Computed values

Crystal & Case & Theory & Remark & Magnitude of the in-plane cation–anion polar displacement at the film center [Å] & Magnitude of the cation off-centring relative to the anions, perpendicular to the surface, at the centre of the film [Å] \\
\hline
a free-standing (211) film of 5 cation layers cut from antipolar orthorhombic (Pbca) Hf0.5Zr0.5O2 & indexed on a 10.0 × 5.2 × 5.1 Å cell, Hf and Zr in alternate planes, at -3% biaxial strain, bare & r2SCAN+rVV10 & not checked against measurements & 0.027 & 0.009 \\